When the reaction O-[C5H10F3Si]* + MoO2Cl2 → O-MoOCl2(O[C5H10F3Si])* at a full inhibitor layer of (dimethylamino)dimethyl(3,3,3-trifluoropropyl)silane (bound by SiMe2(C2H4CF3)(NMe2) + H* → SiC5H10F3* + C2H7N; 2.1 per nm²) on OH-terminated amorphous SiO2 (4.1 OH nm⁻²) (1.45 nm² cell) is calculated with r²SCAN+rVV10 (remark: an unconfirmed saddle; one patch of a glass that a learned potential made; the slab has a lower form), the shorter reacting Si–O bond distance at the saddle point is 1.90 Å, the longer reacting Si-O distance at the transition state is 2.03 Å and the reacting Mo···O separation at the transition state is 2.39 Å.